DFT results

Ni2RuRe3O11F in Amm2, (010) surface by RPBE → adsorption energy of H2O by RPBE -0.91 eV
SrLa3MgCoO8 in Amm2, No. 38 by r2SCAN+U → volume 13.5 Å³ per atom